DFT results

* rubidium manganese protactinium oxide (RbMnPaO5) in Cc: r2SCAN+U hole mass 10° off the c-axis 4.2 m_e, mh* (∥ b) 7.6 m_e, mh at 10° to the (100) plane normal 7.9 m_e
* CuCr4RhSe8 in F-43m: HSE06 hybrid DFT calculated band gap 0.00 eV
* intermetallic Y2Zn2Sn in P4/mbm: r2SCAN meta-GGA nearest-neighbour Zn–Zn distance 2.46 angstrom, nearest-neighbour Zn–Sn distance 2.82 angstrom, nearest-neighbour Y–Zn distance 3.04 angstrom
* LaPtTe in C2/m: r2SCAN+rVV10 lightness in the CIE L*a*b* color space 71, redness (a*) -1, b* 1, colour coordinate C* (CIELAB) 1
* cesium protactinium neptunium selenide (Cs2Pa2NpSe6) in C2/m: r2SCAN+rVV10 formation energy per atom -1.66 eV/atom
* potassium promethium samarium selenide (K2PmSmSe4) in P2/m: r2SCAN+rVV10 VB1–VB2 splitting 0.00 eV
* CaAl2Te4 in P4/nbm: r2SCAN+rVV10 electron density-of-states effective mass 0.29 m_e, effective density of states for electrons at T = 300 K 3.9e+18 cm⁻³, E_CB2 − E_CB1 1.01 eV, hole effective mass mh* 0.55 m_e, m*_DOS,h 1.6 m_e, VB effective density of states at 300 K 5e+19 cm⁻³
* scandium rhodium indium silicide (Sc3RhIn3Si2) in P-62m: r2SCAN meta-GGA average net Bader charge per Sc atom 1.52 e, average net Bader charge per Rh atom -1.45 e, average net Bader charge per In atom -0.03 e, average net Bader charge per Si atom -1.51 e
* intermetallic FeRu3Ir4 in C2/m: r2SCAN meta-GGA largest magnetic moment from the spin density integrated over an atomic sphere 3.14 Bohr magnetons
* intermetallic CaLaSn2 in Amm2: r2SCAN meta-GGA stiffness coefficient c11 94.5 GPa, stiffness coefficient c12 38.8 GPa, stiffness coefficient c13 22.0 GPa, stiffness coefficient c22 90.3 GPa, stiffness coefficient c23 26.6 GPa, stiffness coefficient c33 101 GPa
* Sc3Al4 in Immm: r2SCAN meta-GGA maximum ρλ over the transport axes 33.2 ×10⁻¹⁶ Ω m², spin polarization of the current 23 %
* rubidium barium gallium telluride (RbBaGaTe3) in Cmcm: r2SCAN+rVV10 V/N 39.9 Å³/atom
* intermetallic ErFe4Al8 in I4/mmm: r2SCAN meta-GGA free-carrier plasma energy without interband screening 3.98 eV, lowest of the three principal unscreened plasma energies 3.02 eV, energy of the lowest-lying plasmon 17.52 eV, total solar absorptance of an opaque surface 44 %, visible light transmittance of a 10 nm film 29 %, bandwidth of hyperbolic dispersion 0.00 eV
* ZrIrPtIn in I-4m2: r2SCAN meta-GGA N_4d(EF) of Zr in states/(eV·Zr atom) 0.13, N_5d(EF) of Ir in states/(eV·Ir atom) 0.10, N_5d(EF) of Pt in states/(eV·Pt atom) 0.084, N_5s(EF) of In in states/(eV·In atom) 0.001, N_5p(EF) of In in states/(eV·In atom) 0.071
* Cs2EuP4O12 in I-4: r2SCAN meta-GGA 5p-projected electron count per Cs site in the occupied bands 5.9, centre of gravity of the occupied Cs 5p states with respect to the top of the valence band -10.46 eV, 5d-projected electron count per Eu site in the occupied bands 0.7, centre of gravity of the occupied Eu 5d states with respect to the top of the valence band -8.18 eV, 4f-projected electron count per Eu site in the occupied bands 7.0, centre of gravity of the occupied Eu 4f states with respect to the top of the valence band -0.06 eV
* La2V2N3 in C2/m: r2SCAN meta-GGA Fermi-level density of states 0.49 per eV per atom
* ErN3O9 in P21/c: r2SCAN+rVV10 stiffness coefficient c46 -0.3 GPa
* Ca6N3IF2 in P-3m1: HSE06 hybrid DFT calculated smallest direct gap 2.70 eV, calculated band-gap energy (incl. SOC) 2.33 eV, calculated lowest direct bandgap including spin-orbit interaction 2.33 eV
* intermetallic Sc3HfAl8 in R3m: r2SCAN meta-GGA maximum ρλ over the transport axes 27.2 ×10⁻¹⁶ Ω m²
* thallium americium molybdenum oxide (TlAmMo2O8) in P4/nnc: r2SCAN meta-GGA V/N 15.8 Å³/atom
* Zn2Au2CeLa2Si4 in Immm: r2SCAN meta-GGA Fermi-level density of states g(EF) in the presence of SOC 0.36 per eV per atom
* Hg2PuF4 in C2/m: r2SCAN+U average net Bader charge per Hg atom 0.25 e, average net Bader charge per Pu atom 2.55 e, average net Bader charge per F atom -0.76 e
* indium chromium fluoride (InCrF5) in Immm: HSE06 hybrid DFT calculated smallest direct gap 3.23 eV
* zirconium niobium phosphide (ZrNb2P) in Cmcm: r2SCAN meta-GGA absorption cross section per particle volume (C_abs/V) for a small sphere immersed in water, 400 to 700 nm 12 μm²/μm³, absorption cross section per particle volume (C_abs/V) for a small sphere immersed in water, 700 to 1350 nm 4.1 μm²/μm³